First-principles data

r²SCAN run on Al3Zr (I4/mmm), free-standing 0.47 nm diameter [100] nanowire, D023 structure, 4 atoms per repeat, as Al3Zr finished: share of the bulk's bonds lost in the ideal cut (bonds of up to 3.4 Å) = 58 %, share of undercoordinated atoms in the ideal cut = 100 %